Q: What does DFT-r2SCAN give for the (110) surface of EuF2 (Fm-3m) (ending in half a plane of EuF2 over EuF2)?
A: The μ_loc (topmost Eu atoms) is 6.74 μ_B.

Task: estimate the DFT-r2SCAN result for the TiV2N (100) surface (No. 129) (outermost layer TiV2N, subsurface TiV2N).
Answer: μ_loc (topmost V atoms) 1.62 μ_B

Q: What does DFT-r2SCAN give for the (10-11) surface of TiBi (P63/mmc) (ending in half a plane of Ti over Bi)?
A: The μ_loc (topmost Ti atoms) is 0.24 μ_B.

Task: estimate the r2SCAN+U result for the SrCoGe2O6 (11-1) surface (No. 15) (outermost layer SrO, subsurface O).
Answer: μ_loc (topmost Co atoms) 2.54 μ_B

Task: estimate the DFT-r2SCAN result for the CsCl-type VFe (111) surface (outermost layer half a plane of V, subsurface Fe).
Answer: μ_loc (topmost V atoms) 2.19 μ_B and μ_loc (topmost Fe atoms) 2.55 μ_B

Task: estimate the DFT-r2SCAN result for the (001) surface of Ti5O9 (P-1) (ending in O over Ti2O and O).
Answer: μ_loc (topmost Ti atoms) 0.14 μ_B

Task: estimate the DFT-r2SCAN result for the Y2Co3Si5 (010) surface (No. 72) (outermost layer Si, subsurface YCo).
Answer: μ_loc (topmost Co atoms) 0.13 μ_B

Q: What does r2SCAN+U give for the inverse trirutile Cr2WO6 (110) surface (No. 136) (outermost layer O (out of 3 O), subsurface 2 O (out of 3 O) and Cr4W2O6)?
A: The μ_loc (topmost Cr atoms) is 2.33 μ_B.

Q: What does DFT-r2SCAN give for the GdRh2 (100) surface (No. 227) (outermost layer half a plane of Gd, subsurface 2 Rh)?
A: The μ_loc (topmost Gd atoms) is 7.11 μ_B.

Task: estimate the DFT-r2SCAN result for the (100) surface of BaTi2As2O (P4/mmm) (ending in half a plane of TiAs2 over BaTiO).
Answer: μ_loc (topmost Ti atoms) 0.21 μ_B

Q: What does DFT-r2SCAN give for the MnCo2Al4 (10-11) surface (No. 166) (outermost layer Al, subsurface Co, Al and Mn)?
A: The μ_loc (topmost Mn atoms) is 3.19 μ_B.

Q: What does r2SCAN+rVV10 give for the (001) surface of ReOF4 (C2/c) (ending in O over F and ReF2)?
A: The μ_loc (topmost Re atoms) is 0.34 μ_B.

Task: estimate the DFT-r2SCAN result for the (101) surface of Sc3Ag4 (I4/mmm) (ending in half a plane of Sc over Ag and Sc).
Answer: μ_loc (topmost Sc atoms) 0.24 μ_B

Task: estimate the DFT-r2SCAN result for the La2Fe2O7 (110) surface (No. 227) (outermost layer half a plane of O, subsurface half a plane of LaFe, half a plane of O and LaFeO3).
Answer: μ_loc (topmost Fe atoms) 2.85 μ_B

Q: What does DFT-r2SCAN give for the (100) surface of Cs2CuF6 (I4/mmm) (ending in 2 F over Cs2CuF2)?
A: The μ_loc (topmost Cu atoms) is 0.48 μ_B.

Q: What does DFT-r2SCAN give for the Zr4Fe4Si7 (110) surface (No. 139) (outermost layer half a plane of Si, subsurface half a plane of Fe, half a plane of Si and 2 Si)?
A: The μ_loc (topmost Fe atoms) is 2.42 μ_B.

Task: estimate the r2SCAN+U result for the Y2MnCrO6 (010) surface (No. 14) (outermost layer 2 O, subsurface Y, pattern: 1 of 2 that end so).
Answer: μ_loc (topmost Mn atoms) 3.21 μ_B and μ_loc (topmost Cr atoms) 2.32 μ_B

Q: What does DFT-r2SCAN give for the (100) surface of Fe5Al8 (I-43m) (ending in half a plane of Fe over 2 Al)?
A: The μ_loc (topmost Fe atoms) is 2.71 μ_B.

Task: estimate the r2SCAN+U result for the ScMoO4 (110) surface (No. 60) (outermost layer O, subsurface Mo).
Answer: μ_loc (topmost Mo atoms) 0.44 μ_B

Task: estimate the DFT-r2SCAN result for the PdPt3Cu2 (10-11) surface (No. 164) (outermost layer half a plane of Pt, subsurface PdCu2).
Answer: μ_loc (topmost Pd atoms) 0.12 μ_B

Q: What does r2SCAN+U give for the Mn3(AsO4)2 (011) surface (No. 14) (outermost layer half a plane of O, subsurface Mn, half a plane of O and As)?
A: The μ_loc (topmost Mn atoms) is 4.00 μ_B.

Task: estimate the DFT-r2SCAN result for the YSc (100) surface (No. 51) (outermost layer YSc, subsurface YSc).
Answer: μ_loc (topmost Y atoms) 0.15 μ_B and μ_loc (topmost Sc atoms) 0.25 μ_B

Q: What does DFT-r2SCAN give for the BaCoS2 (001) surface (No. 2) (outermost layer BaCoS2, subsurface BaCoS2, pattern: 2 of 2 that end so)?
A: The μ_loc (topmost Co atoms) is 2.29 μ_B.

Q: What does DFT-r2SCAN give for the (001) surface of GdNiAl2 (Cmcm) (ending in Al over GdNi)?
A: The μ_loc (topmost Gd atoms) is 7.19 μ_B.

Task: estimate the r2SCAN+rVV10 result for the Mn2TaS6 (10-1) surface (No. 12) (outermost layer 2 S, subsurface 4 S).
Answer: μ_loc (topmost Mn atoms) 3.10 μ_B

Task: estimate the DFT-r2SCAN result for the (100) surface of CeIr2 (Fd-3m) (ending in half a plane of Ce over 2 Ir).
Answer: μ_loc (topmost Ce atoms) 0.70 μ_B

Task: estimate the r2SCAN+U result for the SrCaCo(PO4)2 (010) surface (No. 2) (outermost layer O, subsurface O (out of PO), half a plane of O, P (out of PO) and Co).
Answer: μ_loc (topmost Co atoms) 2.50 μ_B

Task: estimate the DFT-r2SCAN result for the (001) surface of HoFe2Ge2 (I4/mmm) (ending in half a plane of Ho over Ge) (remark: 4f moments left out).
Answer: μ_loc (topmost Fe atoms) 2.74 μ_B

Task: estimate the DFT-r2SCAN result for the (111) surface of Ru2FeAl (Fm-3m) (ending in half a plane of Al over Ru).
Answer: μ_loc (topmost Fe atoms) 3.18 μ_B

Q: What does DFT-r2SCAN give for the double perovskite Sr2CuOsO6 (112) surface (outermost layer half a plane of O, subsurface O)?
A: The μ_loc (topmost Os atoms) is 0.39 μ_B and the μ_loc (topmost Cu atoms) is 0.22 μ_B.

Task: estimate the r2SCAN+U result for the corundum-type Cr2O3 (01-12) surface (outermost layer O, subsurface Cr).
Answer: μ_loc (topmost Cr atoms) 2.35 μ_B

Q: What does DFT-r2SCAN give for the Cu2Ru3O8 (310) surface (No. 12) (outermost layer O, subsurface RuO)?
A: The μ_loc (topmost Ru atoms) is 0.33 μ_B and the μ_loc (topmost Cu atoms) is 0.04 μ_B.